Calculated properties

1. Fe$_2$SrSiP in I4mm, in the unit cell of CaFe$_2$SiP: DFT-PBEsol (remark: without LO-TO splitting) highest zone-center phonon frequency 453 cm-1
2. Ag$_2$AcBSe$_3$S in P1: DFT-r2SCAN (remark: without LO-TO splitting) highest zone-center phonon frequency 631 cm-1
3. HgCu$_2$Br$_2$I$_2$ in P1: DFT-r2SCAN (remark: without LO-TO splitting) highest zone-center phonon frequency 155 cm-1
4. Sn$_3$SiO$_8$ in R$\bar{3}$: PET-OMat-S (machine-learned potential) (remark: without LO-TO splitting) highest zone-center phonon frequency 690 cm-1
5. Nb3Ru4Ag in I4/mmm: SevenNet-0 (machine-learned potential) (remark: without LO-TO splitting) highest zone-center phonon frequency 190 cm-1
6. NbBrCl in P3m1: rVV10 (remark: doubtful: the cells may be in different spin or electronic states, so their differences needn't come from the stated change; without LO-TO splitting) highest zone-center phonon frequency 286 cm-1
7. Ca-Ru-Cu compound CaRuCu$_2$ in R3m: PET-OMat-S (machine-learned potential) (remark: without LO-TO splitting) highest zone-center phonon frequency 243 cm-1
8. ZnBe$_3$SeTe$_3$ in Pm, (100) in-plane biaxial strain of +2%, no out-of-plane cell relaxation: DFT-r2SCAN (remark: without LO-TO splitting) highest zone-center phonon frequency 497 cm-1
9. AlGa$_3$NAs$_3$ in Cm: MACE-MPA-0 (machine-learned potential) (remark: without LO-TO splitting) highest zone-center phonon frequency 518 cm-1
10. Cu2CdSiSe2Te2 in C2: DFT-PBEsol (remark: without LO-TO splitting) highest zone-center phonon frequency 378 cm-1
11. ZrSi$_3$C$_4$ in P$\bar{4}$m2: DFT-PBEsol (remark: without LO-TO splitting) highest zone-center phonon frequency 831 cm-1
12. HHgCl$_3$ in P$\bar{1}$, under 3 GPa: r2SCAN+D3(BJ) (remark: without LO-TO splitting) highest zone-center phonon frequency 2499 cm-1
13. calcium scandium copper silicide (CaScCu$_2$Si$_2$) in P$\bar{3}$m1: DFT-r2SCAN (remark: without LO-TO splitting) highest zone-center phonon frequency 333 cm-1
14. WGa in Cmcm: MACE-MPA-0 (machine-learned potential) (remark: without LO-TO splitting) highest zone-center phonon frequency 222 cm-1
15. AuRbCs$_3$I$_2$Cl in Pm: r2SCAN+D4 (remark: without LO-TO splitting) highest zone-center phonon frequency 109 cm-1
16. alpha-Bi$_2$SeO$_5$ in Aem2, (001)-plane biaxial strain: +3%: rVV10 (remark: without LO-TO splitting) highest zone-center phonon frequency 740 cm-1
17. strontium calcium arsenide (Sr$_7$CaAs$_4$) in R3m, in the unit cell of Sr$_7$CaP$_4$: PET-MAD-S 1.6 (machine-learned potential) (remark: without LO-TO splitting) highest zone-center phonon frequency 199 cm-1
18. Nb-Co-Cu compound NbCo$_2$Cu in P4/mmm: SevenNet-0 (machine-learned potential) (remark: doubtful: it relaxed to a cell whose proportions differ from the given one's by over 8%; without LO-TO splitting) highest zone-center phonon frequency 217 cm-1
19. chalcopyrite GaAgTe$_2$, -1.5% axial strain in the [110] direction: MACE-MPA-0 (machine-learned potential) (remark: without LO-TO splitting) highest zone-center phonon frequency 184 cm-1
20. Ta-Pd compound Ta$_3$Pd in Cmmm: EAM (force field) (remark: doubtful: it relaxed to a cell whose proportions differ from the given one's by over 8%; without LO-TO splitting) highest zone-center phonon frequency 171 cm-1
21. yttrium nickel germanide (YNiGe$_2$) in R$\bar{3}$m: DFT-PBEsol (remark: without LO-TO splitting) highest zone-center phonon frequency 249 cm-1
22. In$_5$P$_4$Sb in Imm2, (100)-plane biaxial strain: -2.4%: DFT-PBEsol (remark: without LO-TO splitting) highest zone-center phonon frequency 342 cm-1
23. SnSi$_2$Ge$_3$ in Cm: DFT-r2SCAN (remark: without LO-TO splitting) highest zone-center phonon frequency 462 cm-1
24. VMo3 in P4/mmm: HSE12 (remark: without LO-TO splitting) highest zone-center phonon frequency 307 cm-1